DFT (r2SCAN) gives FePtO<sub>4</sub> in Cmmm a volume of 10.6 Å³/atom.
r2SCAN+U gives CsCrO2 in Fdd2 a largest atomic moment of 2.37 μB, a magnetisation of 0.48 T, a size of the spin polarisation at Fermi level of 100 % and a lead of parallel spins over the best other order of 47 meV per magnetic atom.
r2SCANh predicts that Ca<sub>6</sub>GaN<sub>5</sub> in P6<sub>3</sub>/mcm has a magnetic moment of 0.00 μB/atom.
DFT (r2SCAN) gives Mg<sub>2</sub>AlTaN<sub>4</sub> in P2/c a volume of 9.9 Å³/atom.
DFT (r2SCAN) gives RbFe2SeS2 in Cmcm a magnetic moment of 0.00 μB/atom.
HSEsol gives Mg3ZnSe4 in I-42m a formation energy of -1.26 eV/atom.
r2SCAN+rVV10 predicts that Ba<sub>2</sub>BiAt in P6<sub>3</sub>/mmc has a magnetic moment of 0.00 μB/atom.
DFT (PBE) gives cubic Laves phase HoIr<sub>2</sub> a bulk modulus of 202 GPa.
DFT (PBE) predicts that LaMnGa in Amm2 has a magnetic moment of 0.27 μB/atom.
r2SCAN+U predicts that LiNiO2 in C2/m has a mass that the first step gives off as O2 of 8.2 %.
r2SCAN+rVV10 predicts that Cd<sub>4</sub>I<sub>7</sub>Cl in P3m1 has a formation energy of -0.79 eV/atom.
r2SCAN+D4 gives Hg3(HF2)F in C2/m a density of 9.51 g/cm³ and an energy above competing phases of 64 meV/atom.
DFT (r2SCAN) gives Mn<sub>4</sub>Ni<sub>2</sub>RuPd in I4/mmm a magnetic moment of 0.00 μB/atom.
r2SCAN+U+rVV10 predicts that LiMnTiBr<sub>6</sub> in P312 has a formation energy of -1.45 eV/atom.
hybrid DFT (HSE06) gives Sr24P13N35 in Cm a density of 4.72 g/cm³ and an energy above competing phases of 31 meV/atom.
r2SCAN+rVV10 gives Pb2SeF2 in P-3m1 a magnetic moment of 0.00 μB/atom.
hybrid DFT (HSE06) gives CaVHO<sub>2</sub> in P4/mmm a volume of 10.5 Å³/atom.
r2SCAN+rVV10 predicts that Lu<sub>2</sub>Mn<sub>3</sub>Se<sub>6</sub> in C222 has a magnetic moment of 0.45 μB/atom.
DFT (r2SCAN) gives Sc3Pd2Au7 in P4/mmm (no spin) a bulk modulus of 138 GPa.
DFT (r2SCAN) predicts that ScAuSb in F-43m has a volume of 23.3 Å³/atom.
DFT (PBE) predicts that Ta<sub>6</sub>W<sub>4</sub>Al<sub>5</sub> in Cmmm has a calculated band gap of 0.00 eV.
DFT (r2SCAN) gives Th2BiTe in Fm-3m a bulk modulus of 83 GPa.
r2SCAN+rVV10 predicts that rock-salt HgO in Fm-3m has a magnetic moment of 0.00 μB/atom.
DFT (r2SCAN) predicts that Ag<sub>2</sub>AuIn<sub>4</sub>Pb<sub>2</sub> in I4/mmm has a shear modulus of 12 GPa and a Young's modulus of 34 GPa.
hybrid DFT (HSE06) gives post-aragonite barium carbonate a calculated least direct gap of 6.55 eV.
DFT (r2SCAN) gives La<sub>2</sub>YbScO<sub>6</sub> in P2<sub>1</sub>/c a largest atomic moment of 0.93 μB, a magnetisation of 0.08 T and a lead of parallel spins over the best other order of 0.0 meV per magnetic atom.
DD-r2SCANH with spin-orbit coupling gives Ba2SiP4 in I-42d a calculated band gap of 1.67 eV.
G0W0@r2SCAN gives YIn<sub>3</sub>Cl<sub>6</sub> in P2<sub>1</sub> a calculated excess of the least direct gap over the band gap by G0W0, before the exciton of 0.02 eV.
r2SCAN+rVV10 gives Hf(SeO3)2 in C2/m (orbitals: Hf O Se) a share of Se p at the top of a free layer's filled states of 13 %, a share of Hf s at the bottom of a free layer's empty states of 1 %, a share of Hf d at the bottom of a free layer's empty states of 60 %, a share of O s at the bottom of a free layer's empty states of 5 %, a share of O p at the bottom of a free layer's empty states of 7 % and a share of Se s at the bottom of a free layer's empty states of 6 %.
DFT (r2SCAN) gives Co2ZnGa in I4/mmm a density of 8.94 g/cm³, a cohesive energy of 3.51 eV/atom and a states at Fermi level of 0.54 per eV per atom.
hybrid DFT (HSE06) predicts that SrZnOSe in P6<sub>3</sub>mc has a calculated band gap of 3.26 eV.
DFT (r2SCAN) predicts that Heusler Ru<sub>2</sub>NbGa in Fm-3m has a formation energy of -0.58 eV/atom.